First-principles data

According to DFT (PBEsol), Nb2Se3 (P21/m) has a density of states within about 0.2 eV of the Fermi level of 0.439 states/eV per atom.
At the DFT (PBEsol) level, Ti6PtAl2 (P-62m) (fixed Hf6PtAl2 cell) shows a density of states within about 0.2 eV of the Fermi level of 1.276 states/eV per atom.
According to r2SCAN meta-GGA, CrRh2Te4 (C2/m) has a density of states within about 0.2 eV of the Fermi level of 0.421 states/eV per atom, a spin polarisation near the Fermi level of 27.59 % and a largest spin moment on one atom of 3.481 μB.
At the r2SCAN meta-GGA level, Mg4CuGa (I422) shows a density of states within about 0.2 eV of the Fermi level of 0.341 states/eV per atom.
At the DFT (PBEsol) level, CuSnSb2 (I-42d) shows a density of states within about 0.2 eV of the Fermi level of 0.500 states/eV per atom, a shear modulus (Hill average) of 8.17 GPa, a Young's modulus (Hill average) of 23.35 GPa, an elastic constant C11 of 59.82 GPa, an elastic constant C12 of 53.87 GPa and an elastic constant C13 of 50.16 GPa.
At the BLYP level, Sr2IrPtSi2 (P-4m2) shows a density of states within about 0.2 eV of the Fermi level of 0.389 states/eV per atom, a shear modulus (Hill average) of 27.61 GPa, a Young's modulus (Hill average) of 64.80 GPa, an elastic constant C11 of 106.5 GPa, an elastic constant C12 of 36.22 GPa and an elastic constant C13 of 19.21 GPa.
According to DFT (PBEsol), Sc5RhAg4 (P4/mmm) has a density of states within about 0.2 eV of the Fermi level of 0.855 states/eV per atom.
At the DFT-LDA level, Sc4RuNi2Zn (R-3m) shows a density of states within about 0.2 eV of the Fermi level of 0.620 states/eV per atom.
According to DFT (PBEsol), WTa5Ag2 (P-4m2) has a density of states within about 0.2 eV of the Fermi level of 1.395 states/eV per atom, a shear modulus (Hill average) of 57.03 GPa, a Young's modulus (Hill average) of 156.9 GPa, an elastic constant C11 of 386.1 GPa, an elastic constant C12 of 116.2 GPa and an elastic constant C13 of 119.6 GPa.
According to HSE03, elemental gallium (Pa-3) (remark: doubtful) has a density of states within about 0.2 eV of the Fermi level of 0.372 states/eV per atom.
According to r2SCAN meta-GGA, Li4IrAuIn2 (P-6m2) (fixed Mg4IrAuIn2 cell) (remark: doubtful) has a density of states within about 0.2 eV of the Fermi level of 0.487 states/eV per atom.
At the vdW-DF3-opt2 level, PbLa2Se3 (P-3m1) shows a density of states within about 0.2 eV of the Fermi level of 0.456 states/eV per atom.
According to PBEsol+D3(BJ), Zn2PbTe4 (I-42m) has a density of states within about 0.2 eV of the Fermi level of 0.261 states/eV per atom.
According to sX-LDA, hcp copper has a density of states within about 0.2 eV of the Fermi level of 0.227 states/eV per atom and a mean Fermi velocity of 14.53 10⁵ m/s.
According to SOGGA11, PtCoO2 delafossite ([1-100]–[0001] shear strain: +2.25%) has a density of states within about 0.2 eV of the Fermi level of 0.176 states/eV per atom, a mean Fermi velocity of 6.260 10⁵ m/s, an energy relative to the unstrained cell of 1.210 meV/atom and a shear stress of 1.678 GPa.
According to TPSS, InGeP (R3m) (fixed NaGeP cell) has a density of states within about 0.2 eV of the Fermi level of 0.334 states/eV per atom and a mean Fermi velocity of 8.106 10⁵ m/s.
At the DFT (PBEsol) level, Sr2Cu2SiGe3 (Amm2) shows a density of states within about 0.2 eV of the Fermi level of 0.344 states/eV per atom, a shear modulus (Hill average) of 42.96 GPa, a Young's modulus (Hill average) of 107.5 GPa, a Poisson's ratio (Hill average) of 0.251, a longitudinal speed of sound in a polycrystal of 4.740 km/s and a transverse speed of sound in a polycrystal of 2.733 km/s.
According to DFT (PBEsol), Mo2Ge3 (C2/m) (fixed Ta2Ge3 cell) has a density of states within about 0.2 eV of the Fermi level of 0.693 states/eV per atom.
According to optB88-vdW, rock-salt cadmium(II) oxide (-4.5% axial strain in the [001] direction) has a density of states within about 0.2 eV of the Fermi level of 0.148 states/eV per atom, an energy relative to the unstrained cell of 13.67 meV/atom and a uniaxial stress, positive in tension of -7.488 GPa.
At the r2SCAN+SOC level, Ag7Al (Fmmm) shows a density of states within about 0.2 eV of the Fermi level of 0.271 states/eV per atom.
According to optB88-vdW, TiPdGe (P-62m) has a density of states within about 0.2 eV of the Fermi level of 0.540 states/eV per atom.
According to HSE06 hybrid DFT, trizinc diantimonide (P-3m1) has a density of states within about 0.2 eV of the Fermi level of 0.219 states/eV per atom.
According to DFT-LDA, BaSr2Ag4 (Immm) has a density of states within about 0.2 eV of the Fermi level of 0.484 states/eV per atom.
At the DFT (PBEsol) level, CrNi5 (P4/mmm) shows a density of states within about 0.2 eV of the Fermi level of 1.555 states/eV per atom, a spin polarisation near the Fermi level of -47.38 % and a largest spin moment on one atom of 0.599 μB.
At the GAM level, LiAgInTaTe4 (P222) shows a density of states within about 0.2 eV of the Fermi level of 0.474 states/eV per atom.
At the DFT-LDA level, CrAu8 (I4/mmm) shows a density of states within about 0.2 eV of the Fermi level of 0.350 states/eV per atom, a spin polarisation near the Fermi level of -5.56 % and a largest spin moment on one atom of 3.632 μB.
At the N12 level, Ag7Cu (R-3m) (-1% equibiaxial strain in (0001)) shows a density of states within about 0.2 eV of the Fermi level of 0.265 states/eV per atom.
At the PBEsol+SOC level, W3Si2 (P4/mbm) shows a density of states within about 0.2 eV of the Fermi level of 0.508 states/eV per atom.
According to HSE06 hybrid DFT, SnSiC2 (R3m) has a density of states within about 0.2 eV of the Fermi level of 0.174 states/eV per atom.
At the MS0 level, HfNi4S4 (I-42m) shows a density of states within about 0.2 eV of the Fermi level of 0.849 states/eV per atom.
At the r2SCAN meta-GGA level, TiNi3Au2 (Cmmm) shows a density of states within about 0.2 eV of the Fermi level of 0.519 states/eV per atom.
According to r2SCAN+D3(BJ), rubidium tetrafluoroaurate(III) (P4/mmm) (P = 10 GPa) has a density of states within about 0.2 eV of the Fermi level of 0.144 states/eV per atom.